Simulation summary

Task: estimate the HSE06 result for ErSH (P-6m2) (remark: doubtful).
Answer: calculated VBM–CBM gap 1.81 eV

Task: estimate the r2SCAN result for Zr2MoC2 (P-6m2).
Answer: calculated VBM–CBM gap 0.00 eV

Q: What does SOGGA give for Si₅C₂Ge₃ (R3m) (+4.5% shear deformation between [112̄0] and [11̄00])?
A: The calculated VBM–CBM gap is 0.00 eV.

Q: What does HSE06+D3(BJ) give for HfZr₂PtS₈ (P2/m)?
A: The calculated VBM–CBM gap is 1.79 eV.

Task: estimate the GW (G₀W₀@r2SCAN) result for CaAg₂SnS₄ (I4̄2m).
Answer: calculated VBM–CBM gap 2.20 eV

Q: What does HSEsol give for Sn₂MnTe₂F₂ (P4̄m2)?
A: The calculated VBM–CBM gap is 0.90 eV.

Q: What does PBEsol give for Ti₂NbSn (P4₂/mmc) (keeping the Ti₂VSn lattice)?
A: The calculated VBM–CBM gap is 0.00 eV.

Q: What does PBE0 give for Cd₃HgS₂Te₂ (Pm)?
A: The calculated VBM–CBM gap is 1.21 eV.